Computed values

1. nitrogen–titanium neutral-atom pair in isolation, lowest state found, impact parameter b = 0, vs. E_cm: scalar-relativistic LDA (remark: not checked against measurements) turning-point distance for a collision energy of 1 eV 1.146 Å, turning-point distance for a collision energy of 3 eV 1.113 Å, turning-point distance for a collision energy of 10 eV 1.029 Å, turning-point distance for a collision energy of 30 eV 0.897 Å, turning-point distance for a collision energy of 100 eV 0.717 Å, turning-point distance for a collision energy of 300 eV 0.540 Å
2. gas-phase reaction Hf(NMe2)3(OMe) → HfH(NMe2)3 + HCHO: transition-state theory on ωB97M-V//PBE0-D3(BJ) (remark: not checked against measurements; the saddle lies below the separated products) log10 of the first-order rate coefficient at the high-pressure limit, in s⁻¹, at 200 °C -13.3, log10 of the first-order rate coefficient at the high-pressure limit, in s⁻¹, at 300 °C -8.7, log10 of the first-order rate coefficient at the high-pressure limit, in s⁻¹, at 400 °C -5.3
3. hexagonal gallium nitride, Ti interstitial defect (Ti(i)), charge +3, spin 1/2, about Cs symmetry, nucleus: Ga with 4 N at 1.94 to 2.00 Å, 3.64 Å from the atom with the most spin, mean of 2 alike: hybrid DFT (HSE06) nuclear quadrupole coupling constant (NQCC) of gallium-69 15.0 MHz, η_EFG 0.36, site spin magnetisation (Voronoi-cell integration) 0.002 electrons, net s-electron spin within the atom's projector augmented-wave sphere 0.001 electrons, spin-up minus spin-down p occupation in the atom's PAW sphere 0.001 electrons
4. rearranged form of amorphous SiO2 with F, one impact of a neutral 25 eV Ar atom, incident along the normal, aimed at a point 0.1 Å from the middle of the widest gap between the top atoms, on a line that passes 1.84 Å from F 0.5 Å below the top and 1.56 Å from O 1.2 Å below the top, slab at 0 K: PBEsol on r2SCAN geometries (remark: not checked against measurements; one trajectory, not a mean; a learned potential made the glass) total-energy difference, final state (relaxed slab, departed species at rest) minus initial state (undisturbed slab, free projectile) 4.55 eV
5. gaseous RuF5: ωB97M(2)//PBE0-D3(BJ) broken-symmetry (BS) doublet energy referenced to the quartet 58.5 kJ mol⁻¹
6. amorphous InGaZnO4 of low density (4.75 g/cm³), O atom (bonded to 3 In; 3.28 Å from the defect) at an O vacancy holding one H (charge -1; as H on metal; the missing O was bonded to 2 In and 1 Ga; nearest metals Ga at 1.7 Å, In at 2.6 Å, Ga at 3.2 Å, Zn at 3.3 Å and In at 3.5 Å): DFT (r2SCAN) (remark: such values missed their lab check; a learned potential made the glass; it may ionize in a larger cell; metals trap two of the electrons, and in HSE06 such forms are almost never as stable as charge +1) nuclear quadrupole coupling constant C_Q of ¹⁷O 4.07 MHz, quadrupolar asymmetry 0.70
7. O/Ru(0001) with 4.0 O atoms nm⁻² adsorbed on the originally clean surface, in-plane supercell area: 0.76 nm2: RPBE//r2SCAN+rVV10 (remark: r2SCAN+rVV10 missed its lab check on level shifts) electron work function 4.99 eV, ΔΦ relative to the unmodified surface 0.19 eV
8. a-Si3N4 with 4.3 F/nm² and 4.3 NH/nm², (dimethylamino)trimethylsilane adsorbed, 1.16 nm² periodic slab model: r2SCAN+rVV10 (remark: one patch of a glass that a learned potential made; the slab has a lower form) change in the cell's dipole moment on adsorption (positive if its positive end points outward) 0.25 e Å, shift in the adsorption energy due to zero-point vibrations 0.06 eV, entropy change on adsorption (harmonic approximation, 250 °C, 1 bar) -190 J/(mol K)
9. SiN:H (amorphous, H content 20 at.%, model Si44N62H26), one Ar atom: r2SCAN on r2SCAN+rVV10 geometries (remark: not checked against measurements; the glass is a bond-switching model) binding energy at the deepest site in the host (free gas as zero, negative if bound, median across 5 cells) 0.48 eV
10. C2H4(ads) on Al3Sc(111) with Al/Sc termination: rev-vdW-DF2 nearest surface Al distance from adsorbate C 2.14 Å, nearest surface Sc distance from adsorbate C 2.32 Å, nearest surface Sc distance from adsorbate H 2.24 Å, longest C–H bond in the adsorbed species 1.12 Å, C–C bond length in the adsorbate 1.53 Å
11. Sr-Si co-doped wurtzite AlN with 4.17% Sr and 4.17% Si on the cation sites, 0 GPa, Al44Sr2Si2N48 quasirandom supercell, single configuration: DFT-PBEsol (remark: the same calculation in HSE06 missed its lab check) calculated E_g (counting any defect levels) 3.2 eV
12. gas-phase electron-impact dissociative ionization CH + e⁻ → C⁺ + H + 2e⁻: ωB97M-V//ωB97X-D3(BJ) (remark: not checked against measurements) 0 K thermochemical limit for the reaction 14.76 eV
13. the reaction MoO2I2* + H* → MoO2I* + HI* on Mo(110) precovered with 10.7 H per nm², 1.12 nm² cell: RPBE//rev-vdW-DF2 (remark: it may split as it lands; only an estimate, as no saddle converged) E_TS − E_IS, with the reactants adsorbed separately as the initial state 2.19 eV
14. perovskite SrTiO3:Zr (1 Zr_Ti per 4 f.u.), biaxially strained (110) film, ε = +2%, space group P1, pseudo-cubic frame with a ≤ b: r2SCAN+rVV10 (remark: not checked against measurements; for one orientation of the dopants; omits the quantum motion that keeps real SrTiO3 non-polar; includes local shifts around the defects) average polar shift of Ti in the a direction 0.062 Å, avg. Ti polar shift ∥ b 0.068 Å, polar displacement parallel to c averaged over titanium sites 0.106 Å
15. gas-phase dissociation HfCpCl → HfCl + Cp: CCSD(T)//ωB97X-D3(BJ) (remark: not checked against measurements; a ground state's spin is unsure) BDE at 0 K 4.58 eV
16. second transition state in the aqueous cleavage of the Si-O bond of Si(OH)2F-OSi(OH)3 (a cluster model of SiO2) by two HF, 3 further explicit waters, etchant at 1 mol/L, its parts already together, associative path; at this point: H transfer: B3LYP-D4/C-PCM r(Si–O_leaving) 1.886 Å, imaginary frequency magnitude 293 1/cm